Computed values

* CaMgZn [I4mm], on the lattice of CaMgCu: DFT (r2SCAN) resistivity at 300 K 14 μΩ cm
* GaAlAsSb [R3m]: PET-OMat-S (machine-learned potential) lowest optical phonon at the zone centre (negative if imaginary) 52.63 cm⁻¹
* GeHf₂C₃ [P3m1]: hybrid DFT (HSE06) computed band gap 1.3 eV
* SrPt2B2N [I4/mmm], at 5 GPa: DFT-PBEsol lowest optical phonon at the zone centre (negative if imaginary) 97.74 cm⁻¹
* YLaInSn [F-43m]: DFT (r2SCAN) density of states within about 0.2 eV of the Fermi level 0.781 states/eV per atom, mean Fermi velocity 4.293 10⁵ m/s, Drude plasma energy (mean over directions) 4.305 eV, resistivity times mean free path, ρλ (mean over directions) 18.00 10⁻¹⁶ Ω m²
* KLiCu₂Br₄ [I222]: hybrid DFT (HSE06) volume 29 Å³ per atom
* Hf₂N₂Se [P-3m1]: DFT-PBEsol formation energy -1.8 eV per atom
* Bi₃SbNb₄O₁₆ [P1]: hybrid DFT (HSE06) computed band gap 3.7 eV
* Ca₂MgO₃ [Immm]: DFT (r2SCAN) (remark: without LO-TO splitting) highest zone-center phonon frequency 480 cm⁻¹
* Sr₂ScAlO₆ [Fm-3m]: DFT-PBEsol volume 12 Å³ per atom
* GaAl₆BN₈ [F-43m], at 6 GPa: DFT (r2SCAN) volume 10 Å³ per atom
* BeCd3S2Te2 [Fmm2]: HISS+SOC computed smallest direct gap 1.798 eV
* MgBe₃Te₄ [P-43m]: DFT (r2SCAN) mean electronic relative permittivity 6.371, long-wavelength refractive index (mean over directions) 2.524, birefringence (extraordinary less ordinary index) 0.000
* chalcopyrite LiInTe₂: HISS computed band gap 2.7 eV [lab value: band gap 1.5 eV (tetragonal, direct)]
* Be₄Se₃O [P-43m]: DFT (LDA) formation energy -1.1 eV per atom
* Bi₂TaNbO₈ [P2]: r2SCAN+D3(BJ) (remark: doubtful: it includes the strain energy of another functional's geometry) formation energy -2.4 eV per atom
* Ir₂PdSi₂ [P4/mbm], on the lattice of Co2PdSi2: DFT-PBEsol resistivity at 300 K 10 μΩ cm
* 1T-NbTe₂: DFT (r2SCAN) density of states within about 0.2 eV of the Fermi level 0.626 states/eV per atom, mean Fermi velocity 4.569 10⁵ m/s
* Ti₂PdNi₃Al₂ [P-4m2], +3% shear strain between [001] and [100]: DFT (r2SCAN) mean distance to the nearest neighbour 2.507 Å, shortest distance from Pd to its first shell of neighbours 2.552 Å, longest distance from Pd to its first shell of neighbours 2.641 Å
* tetragonal GeO₂, +3% shear strain between [001] and [100]: DFT-PBEsol lowest optical phonon at the zone centre (negative if imaginary) 146.9 cm⁻¹
* SrSnCl6 [Fm-3m]: DFT (r2SCAN) mean electron effective mass 0.50 electron masses
* YAgZnAl₂ [I4mm]: HSE12s computed band gap 0.0 eV
* half-Heusler TiIrAs: OFR2 formation energy -0.9 eV per atom
* Be₄Te₃Se [Amm2], +3% biaxial strain in the (010) plane: hybrid DFT (HSE06) volume 23 Å³ per atom
* SnMn₂S₆ [P-3m1]: DFT (LDA) largest spin moment on one atom 2.892 μB
* Cd₄SSeTe₂ [I-42m]: MACE-MPA-0 (machine-learned potential) shear modulus (Hill average) 13.59 GPa, Young's modulus (Hill average) 36.51 GPa, elastic constant C11 49.17 GPa, elastic constant C12 34.27 GPa, elastic constant C13 33.61 GPa, elastic constant C33 49.38 GPa
* PdPt₅Cu₂ [I4/mmm]: DFT-PBEsol shear modulus (Hill average) 83.37 GPa, Young's modulus (Hill average) 225.1 GPa, highest zone-centre vibration of the computed cell 243.3 cm⁻¹, energy of mixing from Pd3Cu and Pt3Cu in the Pm-3m structure -4.640 meV/atom, Poisson's ratio (Hill average) 0.350, longitudinal speed of sound in a polycrystal 4.508 km/s
* CdZrN₂ [R-3m]: hybrid DFT (HSE06) (remark: doubtful: it includes the strain energy of another functional's geometry) formation energy -0.8 eV per atom
* Na₃HF₂ [Immm]: DFT-PBEsol lowest optical phonon at the zone centre (negative if imaginary) 150.2 cm⁻¹, mean electronic relative permittivity 2.231, long-wavelength refractive index (mean over directions) 1.494
* In3AlNSb3 [Amm2]: HISS (remark: without LO-TO splitting) highest zone-center phonon frequency 475 cm⁻¹
* Na2RbRhCl6 [R3]: DFT (r2SCAN) (remark: without LO-TO splitting) highest zone-center phonon frequency 308 cm⁻¹
* Sc2Se3 [P21/m]: LAK formation energy -1.8 eV per atom